DFT results

At the RPBE//rev-vdW-DF2 level, the surface reaction C2H5* + O* ⟶ C2H4* + OH* on the Rh(100) slab (remark: a lower path, on which other bonds change too, may exist) shows a barrier height from the separately adsorbed reactants of 0.78 eV.